DFT results

At the DFT-r2SCAN level, Cl at the Mo(001)/TiN(001) coincidence interface (one solute atom per 0.79 nm², matched at 8:9 surface cells, rotated by 45°, TiN strained by -0.7% and -0.7%) (remark: not checked against measurements; an idealized interface, with no sites tried inside the TiN) shows a free-surface segregation energy from a substitutional site in bulk Mo (negative if bound) (solute on the Mo fracture surface) of -6.81 eV. According to DFT-r2SCAN, F at the Σ17 (530)[001] symmetrical tilt grain boundary in body-centred cubic Mo (one solute atom per 0.87 nm²) (remark: not checked against measurements) has a free-surface segregation energy from a substitutional site in bulk Mo (negative if bound) (solute left where the cleavage finds it) of -5.44 eV. According to DFT-r2SCAN, Cu at the Mo(110)/TaN(0001) coincidence interface with Ta-terminated WC-type TaN (one solute atom per 1.05 nm², matched at 15:14 surface cells, rotated by 0.4°, TaN strained by 1.4% and -0.7%) (remark: not checked against measurements; an idealized interface, with no sites tried inside the TaN; the host has moments that may be an artifact) has a free-surface segregation energy from a substitutional site in bulk Mo (negative if bound) (solute on the TaN fracture surface) of -1.19 eV.